DFT results

Q: What does DFT-r2SCAN give for Ba2 Co1 Cu3 O12 Sr2 [Pm]?
A: The net magnetization is 0.20 Bohr magnetons per atom.

Task: estimate the r2SCAN+rVV10 result for K2 Li2 Pa1 Te4 [C2/m].
Answer: E_form -1.25 eV per atom

Task: estimate the DFT-r2SCAN result for Sr3Mg4Au4 [Immm].
Answer: incompressibility 49 GPa

Task: estimate the r2SCAN shifted to the HSE06 gap result for Ba1 O4 Rb2 Zn2 [C2/m].
Answer: n (λ = 589 nm, E at 14° to a) 1.80, refractive index at 589 nm for light polarized along b 1.84 and principal index of refraction at λ = 589 nm with vibration direction 56° from c 1.88

Q: What does DFT-r2SCAN give for Pd13 Pt2 [P-1]?
A: The electronic DOS at the Fermi energy is 1.33 per eV per atom.

Q: What does r2SCAN+rVV10 give for Ba2 Bi1 Te4 [C2/m]?
A: The E_form is -1.23 eV per atom.

Task: estimate the r2SCAN+rVV10 result for F2 Ge1 O1 [P2_1].
Answer: DOS effective mass m_d* of the conduction band 0.57 m0, N_C (300 K) 1.1e+19 per cm³, E_CB2 − E_CB1 1.95 eV, effective mass (holes) 10 m0, hole density-of-states effective mass 15 m0 and effective DOS N_v (T = 300 K) 1.5e+21 per cm³

Q: What does r2SCAN+rVV10 give for P2S3 [P21/c]?
A: The energy above the ground-state hull is 26 meV/atom, the cohesive energy (E_coh) is 3.45 eV per atom and the calculated density is 2.32 g/cc.

Task: estimate the DFT-r2SCAN result for Au1 Ga1 Zn6 [P-1].
Answer: ε″ (interband, 0.5 eV) 76, ε″ (interband, 0.75 eV) 49, ε″ (interband, 1 eV) 38, ε″ (interband, 1.25 eV) 31, ε″ (interband, 1.5 eV) 25 and ε″ (interband, 2 eV) 28

Q: What does DFT-r2SCAN give for Ga2 Pd1 Sr1 Zn1 [I-4m2]?
A: The calculated density is 6.55 g/cc and the bulk modulus under hydrostatic loading is 68.7 GPa.

Q: What does r2SCAN+rVV10 give for TlAc2PaS6 [R3]?
A: The ΔE(VB1–VB2) is 0.88 eV.

Task: estimate the DFT-r2SCAN result for Ba3CdRe2O9 [P-3m1].
Answer: n(Ba 5p) per atom summed over filled states 5.9, occupied Ba 5p band center relative to the valence band maximum -12.92 eV, n(Cd 4d) per atom summed over filled states 9.9, occupied Cd 4d band center relative to the valence band maximum -8.69 eV, n(Re 5d) per atom summed over filled states 4.3 and occupied Re 5d band center relative to the valence band maximum -4.92 eV

Q: What does r2SCAN+rVV10 give for C4H9CuNO3 [P2_1/c]?
A: The Pugh ratio (K/G) is 2.40, the P-wave velocity V_P is 3.85 km/s, the transverse elastic wave velocity v_t is 1.99 km/s, the average sound velocity is 2.23 km/s, the Θ_D is 330 K and the minimum phonon thermal conductivity is 1.1 W/m·K.

Task: estimate the r2SCAN+rVV10 result for ordered Ba1.5Sr0.5Cu [C2/m].
Answer: d ln M/d ln V -0.45 and bulk modulus under hydrostatic loading 11.6 GPa

Task: estimate the r2SCAN+U result for F6 Li1 Mn1 V1 [P321].
Answer: electron effective mass along the c axis 22 m0

Q: What does r2SCAN+U give for AgFeO3 [R-3]?
A: The calculated density is 6.23 g/cc.